DFT results

compound & system & functional & remark & segregation energy, E(La at site) − E(La at slab centre) [eV per La] \\
\hline
freestanding (001)-oriented monoclinic ZrO$_{2}$ (P21/c) thin film with a thickness of 6 cation layers & unpassivated slab, 2×1 in-plane supercell, 1 La in place of Zr and 1 H interstitial per 54 Å², dopants in the second cation plane & r²SCAN on r²SCAN+rVV10 geometries & the same calculation in r2SCAN+rVV10 missed its lab check & -0.929 \\
unsupported (111) nanosheet comprising 6 cationic layers of orthorhombic Pca21-Hf$_{0.5}$Zr$_{0.5}$O$_{2}$ & polar axis c, Hf and Zr in alternate planes, with 1 × (OH⁻ added on the positive face and H⁺ added on the negative face), doped with 1 La for Hf and 1 interstitial H per 45 Å² cell, dopants in the outermost cation layer at the polarization's negative face & PBEsol on r²SCAN+rVV10 geometries & the same calculation in r2SCAN+rVV10 missed its lab check & -2.073 \\